Simulation summary

α-cristobalite SiO₂(101) surface with a single-silanol density of 4.9 nm⁻², reaction O-ZnCl* + Sb(SiMe3)3 → O-Zn(Sb(SiMe3)2)* + SiMe3Cl (ligand swap with a co-reactant; following O-H* + ZnCl2 → O-ZnCl* + HCl; the grafted Zn is bonded to one O and one OH of the surface), 1.63 nm² cell; rev-vdW-DF2//r2SCAN+rVV10 (remark: not checked against measurements; a lower path may exist); activation barrier (from the adsorbed state) 1.36 eV; transition-state energy (relative to the separated reactants) -0.03 eV; reverse barrier (from the adsorbed products) 1.14 eV
H-passivated Ge(100)-(2×1), each dimer atom bonded to one H, reaction Ge-H* + ZrCl4 → Ge-Cl* + ZrHCl3 (ligand's swap with surface hydrogen), 1.28 nm² cell; ωB97M-V//r2SCAN+rVV10 (remark: not checked against measurements); activation barrier (from the adsorbed state) 1.35 eV; transition-state energy (relative to the separated reactants) 0.66 eV; reverse barrier (from the adsorbed products) 0.26 eV; overall barrier (largest rise from any state to a later one, desorption included) 1.97 eV